DFT results

When Sr6Mg2In (Fmmm) is calculated with r²SCAN, the nearest-neighbour Sr–In distance is 3.53 Å and the nearest-neighbour Sr–Mg distance is 3.57 Å.

We ran r²SCAN on TiNbMnCo (P4mm, no. 99) and found that its nearest-neighbour Nb–Mn distance is 2.60 Å, its nearest-neighbour Ti–Mn distance is 2.60 Å and its nearest-neighbour Ti–Co distance is 2.61 Å.